DFT results

| crystal | space group | system | measured | method | calculated band gap Eg [eV] |
|---|---|---|---|---|---|
| SbGaSe2Te | Cm | sheet, 1 layer | - | PBE+D3(BJ) | 0.4 |
| Mg2PCl | P-6m2 | (11-20) face, 11.2 Å film | - | PBE0@PBE | 3.1 |
| TiSnO4 | P2_1/c | - | - | HSE03 | 3.1 |
| monoclinic GaTe | C2/m | - | band gap 1.66 eV (298 K) | HSE06@PBE | 1.3 |